Simulation summary

Mo2GaB (space group P63/mmc), neutral B-on-Ga antisite, 32-atom cell | mBEEF | density of states within about 0.4 eV of the Fermi level: 0.453 states/eV per atom
PdPtRuTa (space group Pmmm, No. 47), neutral platinum-on-tantalum antisite, periodic cell with 32 atoms | r2SCAN | density of states within about 0.4 eV of the Fermi level: 0.779 states/eV per atom
CoTa2V3 (space group R-3m, No. 166) | MS-B86bl | density of states within about 0.4 eV of the Fermi level: 1.067 states/eV per atom
ordered W0.75Mo0.25 (space group C2/m, No. 12) | HSE06 | density of states within about 0.4 eV of the Fermi level: 0.360 states/eV per atom
AlNbTiW (space group F-43m, No. 216), neutral titanium-on-tungsten antisite, periodic cell with 32 atoms | LDA | density of states within about 0.4 eV of the Fermi level: 0.760 states/eV per atom
GdNiO3 (space group R-3c, No. 167) | TM (remark: doubtful) | density of states within about 0.4 eV of the Fermi level: 0.190 states/eV per atom
Ba2Mg6SiGe2 (space group Amm2) | LDA | density of states within about 0.4 eV of the Fermi level: 0.392 states/eV per atom
IrPd3Sc4 (space group P4/mmm, No. 123) | HSE06 | density of states within about 0.4 eV of the Fermi level: 0.461 states/eV per atom
Cd3PbS4 (space group Pm-3m, No. 221) | HSE06 | density of states within about 0.4 eV of the Fermi level: 0.077 states/eV per atom
Ag2CaGeSi (space group I4mm, No. 107), neutral silicon vacancy defect, periodic cell with 25 atoms | r2SCAN+SOC | density of states within about 0.4 eV of the Fermi level: 0.334 states/eV per atom
ordered Sn0.25Ge0.3125Si0.4375 (space group Cm, No. 8) | HSE06 | density of states within about 0.4 eV of the Fermi level: 0.023 states/eV per atom
Al2Ir2MnNiTi2 (space group P-4m2, No. 115), platinum substituting for nickel, 1-in-4 replacement | AM05 | density of states within about 0.4 eV of the Fermi level: 0.446 states/eV per atom
C2PTa4Zn (space group P-6m2, No. 187), indium substituting for zinc, 1-in-4 replacement | optB88-vdW | density of states within about 0.4 eV of the Fermi level: 0.337 states/eV per atom
Co2Ge2PdPt (space group P4mm, No. 99), gallium substituting for germanium (next to 4 Co, 1 Pd and 4 Pt), 1-in-8 replacement | HSE06 | density of states within about 0.4 eV of the Fermi level: 0.231 states/eV per atom | spin polarisation near the Fermi level: -5.43 % | net spin moment of the cell: 9.689 μB | largest spin moment on one atom: 1.512 μB
Sc2RuPd (space group P4/mmm) | r2SCAN (remark: doubtful) | density of states within about 0.4 eV of the Fermi level: 0.300 states/eV per atom
Y2PtZn5 (space group P21/m), Ga substituting for Zn (9-fold site), 1 in 20 | HSE06 | density of states within about 0.4 eV of the Fermi level: 0.408 states/eV per atom
AgAu4Cu2Sn5 (space group P3m1, No. 156), platinum substituting for gold (site 2 of 4), 1-in-12 replacement | PBEsol | density of states within about 0.4 eV of the Fermi level: 0.378 states/eV per atom
Te2Zr (space group C2/m, No. 12), bromine substituting for tellurium, 1-in-24 replacement | HISS | density of states within about 0.4 eV of the Fermi level: 0.195 states/eV per atom
Sb4Y2Zn (space group P-4m2, No. 115) | r2SCAN+SOC | density of states within about 0.4 eV of the Fermi level: 0.269 states/eV per atom
Cu7P (space group Fm-3m, No. 225) | LDA | density of states within about 0.4 eV of the Fermi level: 0.271 states/eV per atom
AgLa2P4Pd3 (space group P-4m2, No. 115), arsenic substituting for phosphorus (site 3 of 3), 25% As substitution | PBEsol | density of states within about 0.4 eV of the Fermi level: 0.343 states/eV per atom
AgRuScY (space group P4mm, No. 99), neutral yttrium self-interstitial, periodic cell with 32 atoms | PBEsol | density of states within about 0.4 eV of the Fermi level: 0.587 states/eV per atom
Ag5Mg6Sn (space group Immm, No. 71) | mBEEF | density of states within about 0.4 eV of the Fermi level: 0.259 states/eV per atom
Ti2V2W3 (space group R-3m, No. 166) | HSE06 | density of states within about 0.4 eV of the Fermi level: 0.999 states/eV per atom
HfNi2Si3 (space group C2/m, No. 12) | HSE06 | density of states within about 0.4 eV of the Fermi level: 0.258 states/eV per atom
IrMoNbZr (space group F-43m, No. 216), neutral zirconium-on-iridium antisite, periodic cell with 32 atoms | HLE17 | density of states within about 0.4 eV of the Fermi level: 0.624 states/eV per atom
As2La4SbTe (space group P2/m, No. 10), neutral tellurium vacancy defect, periodic cell with 32 atoms | HSE12 | density of states within about 0.4 eV of the Fermi level: 0.310 states/eV per atom
As8Au3Ni (space group R-3, No. 148) | optB88-vdW | density of states within about 0.4 eV of the Fermi level: 0.413 states/eV per atom
CGe5Si5Sn (space group Pmm2, No. 25), neutral silicon-on-tin antisite, periodic cell with 48 atoms | GFN1-xTB (tight binding) | density of states within about 0.4 eV of the Fermi level: 0.071 states/eV per atom
NbNiPt (space group Pmmn, No. 59) | optB88-vdW | density of states within about 0.4 eV of the Fermi level: 0.681 states/eV per atom
Ga2Mg5Rh4 (space group P-1, No. 2) | BEEF-vdW | density of states within about 0.4 eV of the Fermi level: 0.271 states/eV per atom
Pt9Pd2Zn (space group P4/mmm), neutral Zn vacancy, 48-atom cell | BEEF-vdW | density of states within about 0.4 eV of the Fermi level: 1.262 states/eV per atom